First-principles data

DFT (r2SCAN) gives ZnCuPdCa(11-20) surface in #160 (6.4 Å film) (remark: doubtful) an electronic density of states near the Fermi level (within about 0.2 eV) of 0.356 states/eV per atom.
DFT (r2SCAN) gives a neutral Mg-on-Pt antisite in MgPtTe in F-43m (24-atom cell) a mean radial shift ⟨Δr⟩ of the defect's first neighbours (negative if inward) of 0.141 Å and a largest displacement magnitude among host-lattice atoms of 0.300 Å.
DFT (r2SCAN) predicts that TaYN2(10-10) surface in #166 (4.6 Å film) has an average distance from each atom to its closest neighbor of 2.053 Å, a z_max − z_min of the slab's atomic positions of 3.684 Å and a shortest nearest-neighbor distance of 1.853 Å.
HSEsol predicts that Cd2MgSe3(10-10) surface in #164 (6.8 Å film) has a theoretical E_g of 1.6 eV.